Calculated properties

NbSi2(10-12)-Si surface carrying an atomic Nb adlayer (1.53 nm² cell) was studied in optB88-vdW//rev-vdW-DF2 (remark: not checked against measurements; the surface itself rearranges; lies above a mixture of thinner and denser layers in rev-vdW-DF2), where its E_form per adsorbate (mean, 2.6 nm⁻², μ_Nb = bulk Nb) equals 0.26 eV. the Si/Ti-terminated (131) surface of C54-type TiSi2 with an adsorbed CH layer (lattice constants a < b < c) (1.11 nm² cell) was studied in optB88-vdW//rev-vdW-DF2 (remark: not checked against measurements; the surface itself rearranges), where its mean formation energy per adsorbate at 10.9 per nm², against CH4(g) and H2(g) equals 1.23 eV. adsorbed OH on Si-terminated PtSi(011), with lattice axes ordered b < a < c (1.58 nm² cell) was studied in RPBE//rev-vdW-DF2 (remark: not checked against measurements; lies above a mixture of thinner and denser layers in rev-vdW-DF2), where its mean formation energy per adsorbate at 2.5 per nm², against H2O(g) and H2(g) equals -1.24 eV. an adlayer of atomic C on N-terminated ε-TaN(10-11) (1.12 nm² cell) was studied in rev-vdW-DF2 (remark: not checked against measurements), where its mean formation energy per adsorbate at 0.9 per nm², against CH4(g) and H2(g) equals 1.76 eV and its mean formation energy per adsorbate at 3.6 per nm², against CH4(g) and H2(g) equals 1.87 eV. Si adatom layer on Si/Ti-terminated Ti5Si3(0001) (1.44 nm² cell) was studied in RPBE//rev-vdW-DF2 (remark: not checked against measurements; lies above a mixture of thinner and denser layers in rev-vdW-DF2; its magnetic state may differ from rev-vdW-DF2's), where its mean formation energy per adsorbate at 14.6 per nm², against SiH4(g) and H2(g) equals -0.08 eV. Within optB88-vdW//rev-vdW-DF2, an adlayer of acac on Al-terminated RuAl(100) (1.07 nm² cell, acac: acetylacetonate) (remark: not checked against measurements; at best metastable in rev-vdW-DF2) is found to have an average formation energy ΔE_form per adsorbed species at 4.7 adsorbates/nm², with gaseous CH4, H2O and H2 as references of 3.44 eV. TaSi2(10-12)-Si surface carrying an atomic C adlayer (1.53 nm² cell) was studied in rev-vdW-DF2 (remark: not checked against measurements; the surface itself rearranges; lies above a mixture of thinner and denser layers in rev-vdW-DF2), where its mean formation energy per adsorbate at 7.9 per nm², against CH4(g) and H2(g) equals 2.08 eV and its mean formation energy per adsorbate at 9.8 per nm², against CH4(g) and H2(g) equals 2.11 eV. nickel (111) substrate carrying an adsorbed layer of atomic hydrogen (0.85 nm² cell) was studied in rev-vdW-DF2 (remark: not checked against measurements), where its E_f per adsorbate at 1.2 nm⁻² (average, referenced to H2(g)) equals -0.54 eV, its E_f per adsorbate at 4.7 nm⁻² (average, referenced to H2(g)) equals -0.56 eV, its E_f per adsorbate at 7.1 nm⁻² (average, referenced to H2(g)) equals -0.56 eV, its E_f per adsorbate at 9.4 nm⁻² (average, referenced to H2(g)) equals -0.56 eV, its E_f per adsorbate at 11.8 nm⁻² (average, referenced to H2(g)) equals -0.55 eV and its E_f per adsorbate at 14.2 nm⁻² (average, referenced to H2(g)) equals -0.54 eV. Within r²SCAN+rVV10//rev-vdW-DF2, the CHC adlayer on the Al-terminated Al3Ti(110) surface (1.4 nm² cell) (remark: not checked against measurements; the surface itself rearranges; at best metastable in rev-vdW-DF2; may be far too high, as forms that rebuild the surface were set aside) is found to have a mean formation energy per adsorbate at 12.9 per nm², against CH4(g) and H2(g) of 3.87 eV. an adlayer of CH3C on Al/Ir-terminated IrAl(110) (1.02 nm² cell) was studied in RPBE//rev-vdW-DF2 (remark: not checked against measurements; at best metastable in rev-vdW-DF2; a forced packing, past saturation), where its mean formation energy per adsorbate at 11.7 per nm², against CH4(g) and H2(g) equals 4.14 eV. an adlayer of CoCp on Co/Si-terminated CoSi2(110) (1.21 nm² cell) was studied in r²SCAN+rVV10//rev-vdW-DF2 (remark: not checked against measurements; may be too high, as it was run without spin), where its average formation energy per adsorbed species at 0.8 per square nanometre, referred to solid cobalt and the gases CH4 and H2 equals 4.83 eV, its average formation energy per adsorbed species at 1.6 per square nanometre, referred to solid cobalt and the gases CH4 and H2 equals 4.88 eV, its average formation energy per adsorbed species at 2.5 per square nanometre, referred to solid cobalt and the gases CH4 and H2 equals 5.18 eV and its average formation energy per adsorbed species at 3.3 per square nanometre, referred to solid cobalt and the gases CH4 and H2 equals 5.39 eV. Within rev-vdW-DF2, the CH/ScSi(010) adlayer (Sc/Si-terminated substrate, cell axes c < a < b) (1.16 nm² cell) (remark: not checked against measurements; the program warned about an electronic state) is found to have a mean formation energy per adsorbate at 0.9 per nm², against CH4(g) and H2(g) of 1.34 eV, a mean formation energy per adsorbate at 3.4 per nm², against CH4(g) and H2(g) of 1.38 eV, a mean formation energy per adsorbate at 5.2 per nm², against CH4(g) and H2(g) of 1.35 eV, a mean formation energy per adsorbate at 6.9 per nm², against CH4(g) and H2(g) of 1.37 eV, a mean formation energy per adsorbate at 7.7 per nm², against CH4(g) and H2(g) of 1.36 eV and a mean formation energy per adsorbate at 8.6 per nm², against CH4(g) and H2(g) of 1.41 eV. CHC adlayer on the Ni/Si-terminated NiSi(111) surface (1.16 nm² cell) was studied in rev-vdW-DF2 (remark: not checked against measurements), where its mean formation energy per adsorbate at 0.9 per nm², against CH4(g) and H2(g) equals 3.00 eV. SiCl adlayer on the Si-terminated MoSi2(112) surface (tetragonal phase) (1.24 nm² cell) was studied in rev-vdW-DF2 (remark: not checked against measurements), where its average formation energy ΔE_form per adsorbed species at 0.8 adsorbates/nm², with gaseous SiH4, HCl and H2 as references equals -1.10 eV and its average formation energy ΔE_form per adsorbed species at 9.7 adsorbates/nm², with gaseous SiH4, HCl and H2 as references equals -1.09 eV. Within rev-vdW-DF2, an adlayer of hfac on Cu(111) (1.41 nm² cell, hfac: hexafluoroacetylacetonate) (remark: not checked against measurements) is found to have a coverage-dependent average formation energy per adsorbate, θ = 0.7 nm⁻², relative to H2O, CH4, HF and H2 in the gas phase of 9.38 eV, a coverage-dependent average formation energy per adsorbate, θ = 2.1 nm⁻², relative to H2O, CH4, HF and H2 in the gas phase of 9.19 eV, a coverage-dependent average formation energy per adsorbate, θ = 2.8 nm⁻², relative to H2O, CH4, HF and H2 in the gas phase of 9.27 eV and a coverage-dependent average formation energy per adsorbate, θ = 3.5 nm⁻², relative to H2O, CH4, HF and H2 in the gas phase of 9.67 eV. Cl adlayer on the mixed Hf/N-terminated HfN(100) surface (1.03 nm² cell) was studied in RPBE//rev-vdW-DF2 (remark: not checked against measurements; the program warned about an electronic state), where its E_f per adsorbate at 8.8 nm⁻² (average, referenced to Cl2(g)) equals -2.53 eV, its E_f per adsorbate at 9.7 nm⁻² (average, referenced to Cl2(g)) equals -2.33 eV and its E_f per adsorbate at 10.7 nm⁻² (average, referenced to Cl2(g)) equals -2.05 eV.